DFT results

CaYIr2Ga [C2] was studied in HSE06 hybrid DFT, where its electronic DOS in a window of about ±0.4 eV centered on the Fermi energy equals 0.382 states/eV per atom.
Within HSE06 hybrid DFT, Ti2Ru4PtAl3 [R3m] is found to have an electronic DOS in a window of about ±0.4 eV centered on the Fermi energy of 0.271 states/eV per atom.
Within HSE06 hybrid DFT, a neutral vacant La site in LaAg6Al2 [P4/mmm] (36-atom cell) is found to have an electronic DOS in a window of about ±0.4 eV centered on the Fermi energy of 0.363 states/eV per atom.
BaBiSb [C2/c] was studied in SOGGA, where its electronic DOS in a window of about ±0.4 eV centered on the Fermi energy equals 0.510 states/eV per atom and its excess enthalpy over a mechanical mixture of Fd-3m BaBi2 and Fd-3m BaSb2 equals 4.910 meV/atom.
LaSnSe [I4/mmm] was studied in MVS, where its electronic DOS in a window of about ±0.4 eV centered on the Fermi energy equals 0.399 states/eV per atom.
A Cd atom occupying an Al lattice site (12-fold site) in YRhAl5 [P4/mmm] (10% Cd) was studied in r2SCAN+SOC, where its electronic DOS in a window of about ±0.4 eV centered on the Fermi energy equals 0.264 states/eV per atom.
Within HSE06 hybrid DFT, ScPtNiSn [F-43m] is found to have an electronic DOS in a window of about ±0.4 eV centered on the Fermi energy of 0.396 states/eV per atom.
Within r2SCAN meta-GGA, Sn substituting for Si in Ti8Si2C3N3 [P-3m1] (16.7% Sn) is found to have an electronic DOS in a window of about ±0.4 eV centered on the Fermi energy of 0.323 states/eV per atom.
Neutral O at an interstitial site in Cu2In [Cmcm] (36-atom cell) was studied in r2SCAN meta-GGA, where its electronic DOS in a window of about ±0.4 eV centered on the Fermi energy equals 0.268 states/eV per atom.
Sc4SbTe4 [C2/m] was studied in DFT (PBEsol), where its electronic DOS in a window of about ±0.4 eV centered on the Fermi energy equals 0.352 states/eV per atom.
A neutral vacant Pd site in BaPd2Al5 [Immm] (32-atom cell) was studied in DFT (PBEsol), where its electronic DOS in a window of about ±0.4 eV centered on the Fermi energy equals 0.369 states/eV per atom.
A neutral Sc antisite on the Y site in YScRhPt [P4mm] (32-atom cell) was studied in DFT (PBEsol), where its electronic DOS in a window of about ±0.4 eV centered on the Fermi energy equals 0.570 states/eV per atom.
HfPdSi [P21/m] was studied in DFT (PBEsol), where its electronic DOS in a window of about ±0.4 eV centered on the Fermi energy equals 0.315 states/eV per atom.
A neutral vacant Co site in MnRuCoSi [F-43m] (32-atom cell) was studied in DFT (PBEsol), where its electronic DOS in a window of about ±0.4 eV centered on the Fermi energy equals 0.614 states/eV per atom, its spin polarisation near the Fermi level equals 80.41 %, its total spin magnetic moment of the cell equals 29.02 μB and its max. atomic spin moment m_s equals 2.904 μB.
Within HSEsol, a neutral S vacancy (site 4 of 4) in Ti3S4Se2 [P3m1] (36-atom cell) is found to have an electronic DOS in a window of about ±0.4 eV centered on the Fermi energy of 0.248 states/eV per atom.
WVS3Te [P3m1] was studied in r2SCAN+D3(BJ), where its electronic DOS in a window of about ±0.4 eV centered on the Fermi energy equals 0.220 states/eV per atom, its spin polarisation near the Fermi level equals -5.90 % and its max. atomic spin moment m_s equals 1.205 μB.
Within DFT (PBEsol), a neutral Ni antisite on the Ag site in NiAgAl2 [P4/mmm] (32-atom cell) is found to have an electronic DOS in a window of about ±0.4 eV centered on the Fermi energy of 0.306 states/eV per atom.
TiTaPtAl3 [Amm2] was studied in r2SCAN meta-GGA, where its electronic DOS in a window of about ±0.4 eV centered on the Fermi energy equals 0.445 states/eV per atom.
tetragonal YC2 was studied in HSEsol, where its electronic DOS in a window of about ±0.4 eV centered on the Fermi energy equals 0.212 states/eV per atom.
Neutral C at an interstitial site in V6PtAl [Pm-3] (32-atom cell) was studied in DFT (PBEsol), where its electronic DOS in a window of about ±0.4 eV centered on the Fermi energy equals 1.089 states/eV per atom.
A neutral Nb antisite on the Mo site in Nb2VMo [Fm-3m] (32-atom cell) was studied in r2SCAN+rVV10, where its electronic DOS in a window of about ±0.4 eV centered on the Fermi energy equals 1.234 states/eV per atom.
A neutral vacant N site (site 1 of 3) in Hf5TiC3N3 [P3m1] (36-atom cell) was studied in DFT (PBEsol), where its electronic DOS in a window of about ±0.4 eV centered on the Fermi energy equals 0.259 states/eV per atom.
Within r2SCAN meta-GGA, neutral C at an interstitial site in CaY2Cu2Al7 [C2/m] (36-atom cell) is found to have an electronic DOS in a window of about ±0.4 eV centered on the Fermi energy of 0.328 states/eV per atom.
CaAuAl4Ge2 [R-3m] was studied in HSE06 hybrid DFT, where its electronic DOS in a window of about ±0.4 eV centered on the Fermi energy equals 0.156 states/eV per atom.
NiSi [Pmmn] was studied in HSE06 hybrid DFT, where its electronic DOS in a window of about ±0.4 eV centered on the Fermi energy equals 0.206 states/eV per atom, its shear modulus (VRH average) equals 89.15 GPa, its modulus of elasticity (Hill average) equals 231.2 GPa, its isotropic Poisson ratio (VRH) equals 0.297, its longitudinal wave velocity of the polycrystalline aggregate equals 6.952 km s⁻¹ and its speed of sound (shear waves, polycrystal) equals 3.737 km s⁻¹. Measurements on NiSi (Pnma) find a Young's modulus of 132 GPa (average in polycrystalline thin film).
Yb2CN2O2 [P-3m1] was studied in HSE06 hybrid DFT, where its electronic DOS in a window of about ±0.4 eV centered on the Fermi energy equals 0.741 states/eV per atom.
A neutral vacant Se site (site 8 of 9) in Hf4TaSSe9 [P1] (30-atom cell) was studied in r2SCAN+D3(BJ), where its electronic DOS in a window of about ±0.4 eV centered on the Fermi energy equals 0.157 states/eV per atom.
Within DFT-LDA, a neutral Zn vacancy (next to 12 Zn) in RhZn7 [Fm-3m] (32-atom cell) is found to have an electronic DOS in a window of about ±0.4 eV centered on the Fermi energy of 0.366 states/eV per atom.
ScRhIn5 [P4/mmm] was studied in DFT (PBEsol), where its electronic DOS in a window of about ±0.4 eV centered on the Fermi energy equals 0.354 states/eV per atom.
Mn2FeCo [I-4m2] was studied in r2SCAN meta-GGA (remark: doubtful), where its electronic DOS in a window of about ±0.4 eV centered on the Fermi energy equals 0.647 states/eV per atom, its spin polarisation near the Fermi level equals -21.43 % and its max. atomic spin moment m_s equals 3.002 μB.
Sc4ZrN4 [I4/m] was studied in HSE06 hybrid DFT, where its electronic DOS in a window of about ±0.4 eV centered on the Fermi energy equals 0.280 states/eV per atom.
Within HISS, Zn substituting for Au (next to 1 Au, 1 In and 6 Sn) in Au2InSn3 [P-6m2] (1 in 12) is found to have an electronic DOS in a window of about ±0.4 eV centered on the Fermi energy of 0.376 states/eV per atom.